{"compound": "the gas-phase dissociative ionization e⁻ + SiH2(NHtBu)2 → SiH(NHtBu)2 + H⁺ + 2 e⁻", "method": "ωB97M-V//ωB97X-D3(BJ)", "remark": "not checked against measurements", "thermochemical threshold energy at 0 K [eV]": 17.48}
{"compound": "amorphous phase of In-Ga-Zn-O with 3:1:2 cation stoichiometry", "system": "O vacancy (charge +1; the missing O was bonded to 1 In, 2 Ga and 1 Zn; nearest metals In at 1.8 Å, Ga at 2.1 Å, Zn at 2.1 Å, Ga at 2.2 Å and In at 3.8 Å)", "method": "LAK on r2SCAN geometries", "remark": "not checked against measurements; a learned potential made the glass; it may ionize in a larger cell; this form is never the stable one in HSE06", "standard deviation of the whole ESR pattern from In, Ga and H hyperfine splittings [mT]": 609.4, "standard deviation of the whole ESR pattern from In, Ga and H hyperfine splittings (without the nucleus that adds most) [mT]": 22.1, "participation ratio of the spin (as a share of a cell of about 170 atoms)": 0.035}
{"compound": "In-doped rocksalt Al0.75Sc0.25N with 16.7% of the cation sites substituted", "system": "zero external stress, random alloy modelled by one Al28Sc12In8N48 SQS", "method": "r2SCAN meta-GGA", "remark": "not checked against measurements", "lattice constant a [Å]": 4.291}
{"compound": "clean molybdenum (110) surface", "system": "inhibitor layer of ethanethiol (bound by EtSH → C2H5S* + ½ H2), 1.54 nm² periodic slab model", "method": "rev-vdW-DF2//r2SCAN+rVV10", "remark": "r2SCAN+rVV10 missed its lab check on layers' densities and losses", "saturation coverage (until sites run out or further molecules gain over 2.0 eV less than the first) [molecules per nm²]": 6.5}
{"compound": "pair of neutral Al and Sc atoms in vacuum", "system": "pair energy minus the sum of the isolated-atom energies, lowest state found", "method": "scalar-relativistic Hartree-Fock", "remark": "not checked against measurements", "interaction energy (0.15 Å apart) [eV]": 9688.6, "interaction energy (0.2 Å apart) [eV]": 5554.0, "interaction energy (0.25 Å apart) [eV]": 3497.7, "interaction energy (0.3 Å apart) [eV]": 2387.2, "interaction energy (0.35 Å apart) [eV]": 1706.6, "interaction energy (0.4 Å apart) [eV]": 1201.6}
{"compound": "antiparallel bilayer PtS2 with AbC AcB stacking", "system": "biaxially strained by +4%, stacking written from the bottom layer up, anion sites capitalized", "method": "rev-vdW-DF2", "remark": "not checked against measurements", "theoretical band gap [eV]": 0.84}
{"compound": "Ir(CH2CHCH2)(CO)2* decomposition to Ir(CH2CHCH2)(CO)* + CO* on an Si-terminated IrSi(011) slab with axes labelled so that b < a < c", "method": "rev-vdW-DF2", "remark": "this method puts whole depositions too far uphill", "reaction energy (each species adsorbed separately) [eV]": -0.24}
{"compound": "layered hexagonal AlN doped with 16.7 cat% Lu, held flat", "system": "pinned to the wurtzite polymorph's (0001) surface mesh, biaxial in-plane strain of +3%, cation disorder from a single Al40Lu8N48 SQS", "method": "r2SCAN meta-GGA", "remark": "not checked against measurements", "energy relative to the wurtzite film [meV per formula unit]": 200.6}
{"compound": "SiH4 on clean RuO2(110)", "system": "molecular adsorbate, areal density 0.85 nm⁻²", "method": "r2SCAN+rVV10", "remark": "the slab's magnetism is unchecked; the slab's magnetism is probably much exaggerated; at best metastable, as a reacted form is lower in r2SCAN+rVV10", "net Bader charge on the adsorbate [e]": 0.53, "work function change on adsorption [eV]": -0.05, "magnitude of the adsorbate's Hirshfeld spin moment [μB]": 0.02}
{"compound": "an isolated pair of neutral Se and Pt atoms", "system": "lowest electronic state found, relative to the separate atoms", "method": "scalar-relativistic r2SCAN", "remark": "not checked against measurements", "interaction energy (0.35 Å apart) [eV]": 9075.9, "interaction energy (0.4 Å apart) [eV]": 6233.4, "interaction energy (0.45 Å apart) [eV]": 4399.4, "interaction energy (0.5 Å apart) [eV]": 3138.0, "interaction energy (0.6 Å apart) [eV]": 1644.0, "interaction energy (0.7 Å apart) [eV]": 926.7}
{"compound": "perovskite-type BaTiO3 co-doped on the Ti sublattice with 1 Y and 1 Ta per 8 formula units", "system": "lowest-energy configuration found, zero stress, space group Cm, pseudocubic axes with a ≤ b ≤ c", "method": "DFT-LDA", "remark": "the same calculation in r2SCAN+rVV10 missed its lab check; the cell is polar, so this may be a frozen ferroelectric's response", "soft-mode frequency along a [cm-1]": 79, "soft-mode frequency along b [cm-1]": 79, "soft-mode frequency along c [cm-1]": 155, "soft-mode share of the ionic permittivity along a": 0.18, "soft-mode share of the ionic permittivity along b": 0.18, "soft-mode share of the ionic permittivity along c": 0.37}
{"compound": "reaction Ta(HN(CH3)2)(N(CH3)2)3(NH)* → Ta(N(CH3)2)3(NH)* + HN(CH3)2* on N-terminated ε-TaN(10-11)", "method": "harmonic transition-state theory on RPBE//rev-vdW-DF2", "log10 of the forward rate constant in s⁻¹ (200 °C)": 10.8, "log10 of the forward rate constant in s⁻¹ (300 °C)": 11.2, "log10 of the forward rate constant in s⁻¹ (400 °C)": 11.4, "log10 of the backward rate constant in s⁻¹ (300 °C, per site at unit coverages)": -12.9}
{"compound": "Cl substituting for Mo at the coincidence interface of tetragonal MoSi2(110) with bcc Ta(110)", "system": "substituting on the most open Mo site, one solute atom per 1.06 nm², matched at 3:7 surface cells, rotated by 24.7°, Ta strained by 1.4% and -3.1%", "method": "r2SCAN meta-GGA", "remark": "not checked against measurements; an idealized interface, with no sites tried inside the Ta; an atom of the other material was displaced; the solute relaxes over 1 Å off that site", "segregation energy from a substitutional site in bulk MoSi2 (negative if bound) [eV]": -5.03}
{"compound": "gas-phase dissociative ionization e⁻ + Ru(dmbd)(CO) → Ru(CO) + dmbd⁺ + 2 e⁻", "system": "dmbd: 2,3-dimethylbutadiene", "method": "ωB97M-V//ωB97X-D3(BJ)", "remark": "not checked against measurements", "thermochemical threshold energy at 0 K [eV]": 10.90}
{"compound": "hexagonal BN", "system": "Mg in an interstitial position, best-case growth conditions for incorporation, μ_Mg = 0 eV with the elemental standard state as zero", "method": "r2SCAN+rVV10 with HSE06 band edges", "remark": "a lower state may be missing; not checked against measurements", "formation energy with Fermi level at valence band top (charge +1) [eV]": 0.99}
{"compound": "c-BP", "system": "Si dopant on a B site, charge +1, defect conc. 1E20 cm-3, w/o free-carrier scattering", "method": "PBEsol (partly with r2SCAN force constants) + T-matrix and Boltzmann transport", "remark": "the same calculation in r2SCAN missed its lab check on dopants that give free carriers", "reduction of the lattice thermal conductivity at 300 K [%]": 43, "added thermal resistivity at 300 K [m K/kW]": 1.5}
{"compound": "oxidation of the Ge-Si bond in the SiGe cluster model GeH2(SiH3)-SiH3 by aqueous peracetic acid", "system": "single-step oxidation in 1 M etchant, 3 extra water molecules treated explicitly", "method": "PBE0-D3(BJ)/SMD//B3LYP-D4", "remark": "this method missed its lab check", "Gibbs energy of the reactant complex relative to the separated reactants (25 °C) [kJ/mol]": 22.5, "Gibbs energy of the transition state relative to the separated reactants (Ge-O forms, Si-O forms, Ge-Si breaks, O-O breaks and 2 H transfers, 25 °C) [kJ/mol]": 98.6, "Gibbs energy of the product complex relative to the separated reactants (25 °C) [kJ/mol]": -381.0}
{"compound": "rutile TiO2 supercell (8 formula units) containing 1 oxygen vacancy and 2 Sc substituting for Ti", "system": "lowest arrangement found, (110) film clamped to the lattice of IrO2, space group Imm2, the ideal rutile cell's axes a ≤ b", "method": "DFT-LDA", "remark": "not checked against measurements; for one orientation of the dopants; undoped rutile TiO2 comes out much too soft; includes local shifts around the defects", "mean polar displacement of Ti along a [Å]": 0.061, "mean polar displacement of Ti along b [Å]": 0.061, "mean polar displacement of Ti along c [Å]": 0.000, "ionic polarization from formal charges [μC/cm²]": 10.1}
{"compound": "a-InZnO (In:Zn = 2:1)", "system": "In atom (bonded to 5 O and 1 H; to 5 O without the defect; 2.09 Å from the defect) at interstitial H (charge -1; as H on metal; nearest metals In at 1.9 Å, In at 2.1 Å, In at 3.6 Å, In at 3.7 Å and In at 3.8 Å)", "method": "r2SCAN meta-GGA", "remark": "not checked against measurements; a learned potential made the glass; usually not the lowest form at this charge; without the cell's charged background, about 0.2 eV higher per unit of positive charge; with the core hole its sign may differ", "initial-state In 1s binding-energy shift (relative to its element's mean in the defect-free film) [eV]": 0.15, "initial-state In 1s binding-energy shift (relative to the same atom without the defect) [eV]": -0.15}
{"compound": "adsorbate-free Rh(111)", "system": "O atom (in C5O5W; bonded to C, and to Rh of the surface) of the adsorbed product of the step W(CO)5* → W(CO)4* + CO* (earlier: W(CO)6 dissociates at its bond to CO), coverage 1.01 × 10¹⁴ cm⁻²", "method": "PBEsol ΔSCF on r2SCAN+rVV10 geometries", "remark": "its lab check passed, but had no case like this; the product may have lower forms", "core-level O 1s binding energy (from the Fermi level, calibrated to one measured line) [eV]": 531.18}
{"compound": "gaseous GeCl(OH)", "system": "name: chloro(hydroxo)germanium", "method": "r2SCAN-D4//ωB97X-D3(BJ)", "remark": "not checked against measurements", "vertical ionization energy [eV]": 10.42, "adiabatic ionization energy [eV]": 9.83, "vertical electron affinity [eV]": 0.59, "adiabatic electron affinity [eV]": 0.87, "anion vertical detachment energy [eV]": 1.05}
{"compound": "amorphous InGaZnO4 (cooled at 3 K/ps)", "system": "Ga atom (bonded to 4 O; 3.10 Å from the defect) at an O vacancy (charge +2; the missing O was bonded to 1 In, 1 Ga and 2 Zn; nearest metals Zn at 2.1 Å, Zn at 2.3 Å, In at 2.5 Å, Zn at 3.0 Å and Ga at 3.1 Å)", "method": "HSE06 on r2SCAN geometries", "remark": "such values missed their lab check; a learned potential made the glass; includes a lasting rearrangement of the glass", "quadrupole coupling C_Q of ⁷¹Ga [MHz]": -22.1}
{"compound": "surface step WCl6* + B* → WCl5* + BCl* on the (110) face of tungsten", "method": "RPBE//rev-vdW-DF2", "remark": "only an estimate, as no saddle converged; further bonds break past the saddle", "activation barrier from the separately adsorbed reactants [eV]": 0.55}
{"compound": "H-passivated Si(100)-2×1 surface made up of H–Si–Si–H dimers", "system": "band of the antisymmetric Hf-Cl stretch of Cl bonded to Hf (2 modes per cell) at the reacting site after the step Si-H* + HfCl4 → Si-HfCl3* + HCl, slab model with a cell area of 1.2 nm²", "method": "DFT (PBEsol)", "remark": "not checked against measurements; the product may have lower forms", "infrared intensity (per cell, field normal to the surface) [km/mol]": 0.8}
{"compound": "cubic ordered InAs0.25P0.75", "space_group": "P-43m, No. 215", "system": "Cl in an interstitial position, chemically ordered alloy", "method": "DD-RSH-CAM", "remark": "a lower state may be missing; this method missed its lab check", "transition level above valence band (+1/-1) [eV]": 0.93, "transition level below conduction band (+1/-1) [eV]": 0.25}
{"compound": "bare AlN(10-10) surface", "system": "C atom (in CH3; bonded to 3 H, and to Al of the surface; one of 2 alike) of reacted InMe3 (split into CH3In (on N) and 2 × CH3 (on Al)), coverage 1.08 × 10¹⁴ cm⁻²", "method": "HSE06 ΔSCF on r2SCAN+rVV10 geometries", "remark": "not checked against measurements; other products may be lower", "core-level C 1s binding-energy shift (relative to C bonded to 3 H and In in gaseous InMe3) [eV]": -1.20}
{"compound": "cubic Cu", "space_group": "Fm-3m, No. 225", "system": "H adatom on the (111) surface, stepped (557) surface, no reconstruction, close-packed A steps separated by 12.4 Å terraces, H adsorbed every 7.6 Å along the step in a threefold fcc site formed by 1 terrace and 2 step-bottom Cu atoms", "method": "DFT (PBEsol)", "height above the unrelaxed step edge [Å]": -1.09, "offset from the unrelaxed step edge towards the lower terrace [Å]": 2.29, "shortest H-Cu distance [Å]": 1.70}
{"compound": "methyl-terminated OSG (SiCOH) with Me/Si ≈ 0.33 (Si30C10O55H30 cell)", "system": "one NO molecule, at the limiting aperture of a single model cell, centered 1.8 Å from the closest atom of the undeformed glass, with a nearest contact of 2.44 Å from diffusant O to network H", "method": "r2SCAN on r2SCAN+rVV10 geometries", "remark": "not checked against measurements; the glass is a bond-switching model; the search can miss sites where the gas takes an electron or reacts; the top is approximate, as no saddle converged", "barrier to permeation (highest point of the easiest path through the glass, relative to the free gas) [eV]": 0.11, "barrier to diffusion (highest point of the easiest path through the glass, relative to the lowest site) [eV]": 0.22}
{"compound": "interstitial O in amorphous In-Ga oxide (In:Ga = 1:2)", "system": "at a site where it rests at charge 0 as a peroxide ion, with O bonded to Ga at 1.82 Å, and O bonded to Ga at 1.81 Å, Ga at 2.22 Å", "method": "r2SCAN meta-GGA", "remark": "a learned potential made the glass; not checked against measurements, and a related check on crystals missed; a single hole may be bound too weakly; one site in one model; includes a lasting rearrangement of the glass; a lower form of another sort isn't counted; the holes would rather be in the valence band", "effective correlation energy U [eV]": -0.98}
{"compound": "reaction Rh(Me-amd)(CO)* → Rh(CO)* + Me-amd* on Si-terminated MnP-type RhSi(011) (axes b < a < c)", "system": "Me-amd: N,N'-dimethylacetamidinate", "method": "RPBE//rev-vdW-DF2", "remark": "this method puts whole depositions too far uphill", "reaction energy (each species adsorbed separately) [eV]": -0.26}
{"compound": "Ag(111) with 3.5 Br per nm² on its terrace", "system": "etch step *AgBr + *Br → AgBr2(g) (the Ag is an adatom, and takes Br from the terrace), 1.15 nm² cell", "method": "rev-vdW-DF2//r2SCAN+rVV10", "remark": "not checked against measurements; its electronic state is in doubt; the open-shell product is less sure", "desorption energy of the gaseous product [eV]": 2.92, "desorption energy of the gaseous product (from its lowest adsorbed form found) [eV]": 3.23}
{"compound": "amorphous SiO2 with 4.1 OH per nm²", "system": "RuO4 adsorbed on a full inhibitor layer of methanesulfonic acid (bound by MeSO3H + OH* → CH3SO3* + H2O; 3.4 per nm²), less one molecule per cell,, 1.45 nm² cell, gas at 10 Pa", "method": "transition-state theory on optB88-vdW//r2SCAN+rVV10", "remark": "not checked against measurements; one patch of a glass that a learned potential made; the slab has a lower form; with estimated vibrations", "log10 of the equilibrium fractional coverage by the intact molecule, ignoring reactions (250 °C)": -5.8}